{"compound": "Ge2Sb2Se5", "space_group": "P3m1", "method": "revTPSS", "remark": "doubtful: it includes the strain energy of another functional's geometry", "relative energy taking the P-3m1 atomic ordering with 29% unlike-species pairs as zero [meV/atom]": 48.37}